First-principles data

r2SCAN+rVV10 run on a free-standing (001) film of 6 cation layers cut from antipolar orthorhombic (Pbca) HfO2, indexed on a 10.0 × 5.2 × 5.0 Å cell, bare, doped with 2 Al for Hf and 1 O vacancy per 52 Å² cell, dopants in the outermost cation layer (remark: not checked against measurements) finished: site-averaged aluminum effective coordination number = 4.35, average length of the bonds formed by aluminum = 1.810 angstrom, average atoms-in-molecules (AIM) charge on aluminum = 2.49 e, minimum Al–Al separation = 3.25 angstrom, minimum distance between Al and the oxygen vacancy = 2.27 angstrom, mean Δ(bond vector) far from dopants = 0.03 angstrom